clean ruthenium (0001) versus OH-terminated amorphous TiO2 (4.1 OH/nm²), initial uptake of bis(2,4-dimethylpentadienyl)ruthenium with no inhibitor, gas-phase precursor at a pressure of 10 Pa by transition-state theory on r²SCAN+rVV10 (no better than guessing on published processes) (remark: this method missed its lab check on sticking probabilities; first steps on ideal surfaces, not a film's selectivity; one patch of a glass that a learned potential made; the limits are for a further step that takes 1 s or no time; this approach missed its lab check on selectivity; uptake on Ru(0001) may be too high; uptake on TiO2 may be too high) -> orders of magnitude by which uptake on Ru(0001) is faster than on TiO2 at 150 °C, upper limit 1.6